First-principles data

AuVO2 (gold vanadium oxide) (R-3m), pressure: 15 GPa
functional: r²SCAN
electronic DOS in a window of about ±0.2 eV centered on the Fermi energy: 0.624 states/eV per atom
mean Fermi velocity ⟨vF⟩: 3.210 10⁵ m/s

intermetallic Hf3PdNi2 (P4/mmm)
functional: MACE-MPA-0 (machine-learned potential)
single-crystal elastic constant C44: 41.59 GPa
Poisson's ratio from the Hill-averaged bulk and shear moduli: 0.380
isotropic aggregate VP: 3.885 km/s
isotropic aggregate VS: 1.708 km/s
elastic Debye temperature θD: 223.7 K

hexagonal ZnTe (P6_3mc)
functional: r²SCAN
me*: 0.11 m0
experiment: ZnTe (phase not stated): electron mass = 0.122 m_e (3.5 K, cyclotron resonance)

Ba2PbZr3O9 (barium lead zirconium oxide) (C2), ε_biax = +3.6% in the (100) plane
functional: GGA-PBEsol
hole eff. mass (directional harmonic avg.): 1.175 m0
strain-induced change in total energy: 28.31 meV/atom
average of the two in-plane principal stresses (tension taken as positive): 8.255 GPa

Ag2CdSiSeTe3 (P1), P1 ordering, 42% unlike pairs
functional: GGA-PBEsol
volume per atom: 29.1 Å³/atom

C16H2Br2F10N4 (P-1), pressure: 6 GPa
functional: HSE06+D3
theoretical minimum direct band gap: 2.523 eV
hole eff. mass (directional harmonic avg.): 1.854 m0

InGaAlP3 (indium gallium aluminum phosphide) (P3m1), lattice fixed to that of InGaAlAs3
functional: GGA-PBEsol
theoretical minimum direct band gap: 0.538 eV

PS2 (P-3m1)
functional: r2SCAN+D3(BJ)
crystal density: 2.963 g/cm³
average distance from each atom to its closest neighbor: 2.314 Å
a: 3.259 Å
c: 5.792 Å
average nearest-neighbor distance at the 6-coordinate P site: 2.314 Å

Nb8Ru (I4/mmm), +0.5% uniaxial strain along [100]
functional: r²SCAN
volume per atom: 17.4 Å³/atom

SrYKSe3 (Cmcm)
functional: HSE
remark: doubtful: the cell's symmetry or starting geometry may have kept it from a lower structure
theoretical minimum direct band gap: 2.804 eV

SrSbAsO6 (P312)
functional: GGA-PBEsol
strong-absorption onset (α = 10 μm⁻¹): 4.143 eV
R(589 nm): 11.18 %
refractive index n (λ = 589 nm): 2.005
absorption index k at 589 nm: 0.000
refractive index n (λ = 193 nm): 1.938
absorption index k at 193 nm: 0.232

intermetallic Mg4GaPb5 (P4/mmm)
functional: GGA-PBEsol
formation energy per atom: -0.05 eV per atom